Simulation summary

Sr2AsI (R-3m) by HSE -> calculated band gap 2.2 eV
GeSeS2 (R-3, rhombohedral) by HSE -> calculated band gap 2.8 eV
SrTiCu (P4/nmm, tetragonal) by r²SCAN -> calculated band gap 0.0 eV
K2RuO2 (P-42m, tetragonal) by HSE -> calculated band gap 3.1 eV